Simulation summary

Fe₂Pt₃Cu (P4/mmm)
functional: r2SCAN
mean imaginary part of the interband dielectric function from 800 to 2500 nm: 25

PtAg₂Au₄ (C2/m)
functional: r2SCAN
mean imaginary part of the interband dielectric function from 800 to 2500 nm: 33

Y3Ga2Si2 (C2/m)
functional: r2SCAN
mean imaginary part of the interband dielectric function from 800 to 2500 nm: 21

Pd₃Cu₁₂Au (P4/mmm)
functional: r2SCAN
mean imaginary part of the interband dielectric function from 800 to 2500 nm: 29

Ta₂WGa₂ (P4/mbm)
functional: r2SCAN
mean imaginary part of the interband dielectric function from 800 to 2500 nm: 46

MgIrPtB (Amm2)
functional: r2SCAN
mean imaginary part of the interband dielectric function from 800 to 2500 nm: 17

Y3Rh2IrSn3 (P-62m)
functional: r2SCAN
mean imaginary part of the interband dielectric function from 800 to 2500 nm: 21

Sc₂Mn₅B₄ (Fmmm)
functional: r2SCAN
mean imaginary part of the interband dielectric function from 800 to 2500 nm: 32